Simulation summary

| compound | symmetry | system | theory | remark | result |
|---|---|---|---|---|---|
| MeOH adsorbed on bare rutile GeO2(110) | - | coverage 0.93 per nm², intact | HSE06-D3//r²SCAN+rVV10 | depends on the slab's thickness | E_slab+ads − E_slab − E_ads,free -1.64 eV |
| wurtzite ZnS alloyed with Ca at 8.33% of the cation sites | - | stress-free, one quasi-random Zn44Ca4S48 cell, single domain | r²SCAN+rVV10 | not checked against measurements | stiffness matrix element C11 115 GPa; stiffness matrix element C12 61 GPa; stiffness matrix element C13 51 GPa; stiffness matrix element C33 112 GPa; stiffness matrix element C44 25 GPa |
| nickel monosilicide (NiSi) | Pnma, No. 62 | silver atoms randomly occupying nickel lattice sites, 3.1 per 100 lattice sites, or 6% of the Ni sites | LDA on PBEsol geometries | - | N(E_F) 0.29 states/(eV atom) |
| RuF5 + AlI3 → RuF4I + AlFI2 (gas-phase ligand exchange) | - | - | collision theory for hard spheres 5 Å across | not checked against measurements; no saddle was found, and the real rate may be far lower; one step's saddle wasn't found in DFT | upper bound on log10 k_HPL at 100 °C (k in cm³/molecule/s) -9.7; upper bound on log10 k_HPL at 200 °C (k in cm³/molecule/s) -9.7; upper bound on log10 k_HPL at 300 °C (k in cm³/molecule/s) -9.6; upper bound on log10 k_HPL at 400 °C (k in cm³/molecule/s) -9.6 |
| 4H-SiC(0001), with one OH on each top Si atom | - | ordered monolayer of the aminosilane C16H21NSi (O-H* + R-SiMe2(NMe2) → O-SiMe2R* + HNMe2, R = biphenyl-4-yl), 2.04 molecules per nm², 1 per cell | optB88-vdW on rev-vdW-DF2 geometries | this kind of calculation missed its lab check; on the hexagonally stacked one of this polytype's two terraces; such changes were mostly too negative; the uncoated slab has two close forms, which differ in work function; the reference surface relaxed to a lower form | Φ_coated − Φ_uncoated (step in E_vac at zero band bending) -0.48 eV |
| Al diffusion along the coincidence interface of Rh(111) with Si-terminated 3C-SiC(111) | - | matched at 4:3 surface cells, rotated by 30°, SiC strained by 0.7% and 0.7% | PBEsol | the same calculation in r2SCAN missed its lab check; an idealized interface | ΔE_sub of Al relative to the most stable Al state there 0.00 eV; substitutional aluminum–rhodium vacancy pair energy relative to the most stable aluminum state there 1.57 eV |
| SiO2 (amorphous, OH surface density 4.1/nm²) | - | etch step (*O)SiF3 + CHF3(g) → *OCHF2 + SiF4(g) (CHF3 breaking the last Si-O back bond; once the site has reacted with 2 HF), at the Si that starts bonded to F at 1.56, F at 1.57, F at 1.57 and O at 1.60 Å, whose 1.60 Å bond breaks, 1.45 nm² cell | HSE06-D3(BJ)//r²SCAN+rVV10 with a CCSD(T) cluster correction | not checked against measurements; one patch of a glass that a learned potential made; one site of one small amorphous model; the surface is metastable, as it has a lower form | adsorption energy of the pre-reaction complex (negative if exothermic) -0.25 eV; overall reaction energy (isolated reactants to isolated products) 0.20 eV; reaction energy from separated reactants to adsorbed products -0.10 eV |
| non-crystalline In–Ga–Zn oxide with [In]:[Ga]:[Zn] = 10:1:1 | - | O atom (bonded to 3 In; 3.98 Å from the defect) at an O vacancy holding one H (charge +1; as H on metal; the missing O was bonded to 3 In and 1 Zn; nearest metals In at 2.2 Å, In at 2.3 Å, Zn at 2.7 Å, In at 2.7 Å and Zn at 3.6 Å) | HSE06 on r²SCAN geometries | such values missed their lab check; a learned potential made the glass | ¹⁷O C_Q 4.93 MHz |
| AlN(10-10) surface with each top-layer Al capped by one NH2 and each top-layer N by one H | - | band of the antisymmetric N-H stretch of weakly hydrogen-bonded NH2 bonded to Al (2 modes per cell) at the reacting site after the step N-H* + N-Hf(NH2)3* → (N)2Hf(NH2)2* + NH3 (earlier: HfCl4 binds at N-H and loses Cl as HCl, then NH3 replaces the grafted group's Cl with NH2, releasing HCl (three times)), 0.9 nm² cell | PBEsol | the product may have lower forms | average interatomic distance in the bonds that stretch 1.023 Å |
| amorphous WSi2 with one added Pd atom | - | relaxed from the largest voids, mean over sites | PBEsol on r²SCAN geometries | the same calculation in r2SCAN missed its lab check; a learned potential made the glass; other atoms move most in some hops; single hops understate the barrier to diffusion | minimum single-hop barrier 1.02 eV; insertion energy at the transition state of the easiest hop, with respect to bulk Pd -0.23 eV |
| non-crystalline In–Ga–Zn oxide with [In]:[Ga]:[Zn] = 1:3:2 | - | O atom (bonded to 2 Ga and 2 Zn; to 1 Ga and 2 Zn without the defect; 2.39 Å from the defect) at an O vacancy holding two H (charge 0; as two H on metals; the missing O was bonded to 1 Ga and 3 Zn; nearest metals Zn at 1.7 Å, Zn at 2.0 Å, Ga at 2.3 Å, Zn at 2.9 Å and Ga at 3.2 Å) | HSE06 on r²SCAN geometries | such values missed their lab check; a learned potential made the glass | ¹⁷O C_Q -1.43 MHz |
| an N vacancy with added 2 H near the interface of Al2O3 on GaN(0001) | - | 6.2 Å into the GaN from interface 2, the N face, (000-1), of GaN against Al2O3 | HISS | one site in one model; a metastable level in HSE06; the passivant doesn't stay bonded at the defect; the same calculation in HSE06 missed its lab check | Fermi level position above the GaN VBM where the stable charge state changes between +3 and +2 2.13 eV |